First-principles data

cleavage of the Si(OH)₂-Si back bond (the Si-Si bond) by aqueous HF₂⁻ and NH₄⁺ on an edge of a ten-atom Si cluster capped with H, representing a Si(100) face (3 extra explicit H2O, [preassociated etchant] = 1 M, associative mechanism) was studied in ωB97M-V/SMD//B3LYP-D4 (remark: this method missed its lab check), where its electronic energy of the product complex relative to the separated reactants equals -146.7 kJ/mol.
N on O's site with added F near the interface of amorphous SiO2 on amorphous InGaZnO4 (1.3 Å into the amorphous InGaZnO4 from interface 1) was studied in HSE06 (remark: one site in one model; a metastable level; the glass itself may hold the carrier; includes a wider rearrangement of the stack; its depth differs with its charge; this method missed its lab check), where its transition level above valence band of amorphous InGaZnO4 (0/-1) equals 2.12 eV.
Within rev-vdW-DF2, the reaction Sc(N(CH3)2)3* + H* → Sc(N(CH3)2)2* + HN(CH3)2* on Al/Sc-terminated Al3Sc(111) precovered with 10.3 H per nm² (in-plane cell area 2.03 nm²) (remark: this method missed its lab check on clean surfaces' barriers; the surface itself rearranges; the barrier may be too low, as DFT didn't follow the whole path; DFT didn't follow the whole path) is found to have an activation barrier from the separately adsorbed reactants of 0.86 eV.
Within r2SCAN, Li on Ga's site next to S on N's site in wurtzite GaN (P63mc) (net spin 2 μB at charge +1 and 1 μB at charge 0) (remark: one charge would lose its carrier to a band; such energies were too low in their lab check) is found to have a vertical emission energy if radiative (electron capture at charge +1) of 2.04 eV and a vertical photoionization energy (hole release from charge +1) of 0.32 eV.
gaseous SiCl3(Me-amd) (name: trichloro(N,N'-dimethylacetamidinato)silane) was studied in binary-encounter-Bethe (BEB) theory on Hartree-Fock orbitals with an ωB97M-V threshold (remark: this method missed its lab check), where its peak total electron-impact ionization cross section equals 25.0 Å².
O-site N adjacent to Ga-site Li in monoclinic gallium(III) oxide (charge +1, spin 1, on the Ga site with 4 O at a mean 1.84 Å and the O site with 3 Ga at a mean 1.91 Å, about C1 symmetry, nucleus: Ga with 4 O at 1.80 to 1.99 Å, 2.74 Å from the atom with the most spin) was studied in PBEsol on HSE06 geometries, where its quadrupole coupling eQVzz/h of ⁶⁹Ga equals 57.7 MHz and its net spin on the atom (in its Voronoi cell) equals 0.033 electrons.
Within r2SCAN, O vacancy with added N near the amorphous Al₂O₃/amorphous InGaZn₄O₇ interface (2.2 Å into the a-InGaZn₄O₇ from interface 1) (remark: one site in one model; the glass itself may hold the carrier; the defect moves or rebonds away from this site; includes a wider rearrangement of the stack; the same calculation in HSE06 missed its lab check) is found to have a transition level above valence band of amorphous InGaZn4O7 (+5/+4) of 0.26 eV and a transition level above valence band of amorphous InGaZn4O7 (+4/0) of 0.39 eV.
Within rev-vdW-DF2, the band of the Ti-Cl stretch of Cl bonded to Ti (mixed with the symmetric Ru-Ti stretch of Ti bonded to Cl and three Ru; one mode per cell) at the reacting site after the step TiCl2* → TiCl* + Cl* (earlier: TiCl4 dissociates at its bond to Cl, then the fragment gives Cl to the face) on bare Ru(0001) (1.0 nm² cell) (remark: not checked against measurements; the product may have lower forms) is found to have an infrared intensity (per cell, field normal to the surface) of 58 km/mol.